DFT results

Within DFT-r2SCAN, Sr2Ir3Ge5 (strontium iridium germanide) in No. 72 is found to have an average QTAIM atomic volume of Sr of 16.9 Å3, an average QTAIM atomic volume of Ir of 23.2 Å3 and an average QTAIM atomic volume of Ge of 17.3 Å3. the Ta-Nb-Pd compound TaNbPd2 in No. 47 was studied in DFT-r2SCAN, where its heat of formation equals -0.29 eV/atom.